First-principles data

At the r2SCAN+rVV10 level, the (10-1) surface of Gd2RhIrB4 in P21/m shows a work function of 2.8 eV.
At the r²SCAN level, the (001) surface of La2O in P4/mmm shows a surface energy of 0.8 J/m².
At the r2SCAN's bands fitted to HSE06's (with spin-orbit coupling) level, GeSn2Te3 in P3m1 (temperature: 600, bands: hse06, carriers: electrons, doping: 19) shows a band gap of the bands used, in HSE06 with spin-orbit coupling of 0.40 eV.
According to r2SCAN+rVV10, the indium aluminum nitride InAlN2 in Pna21 has a shear modulus of 89 GPa and a Young's modulus of 228 GPa.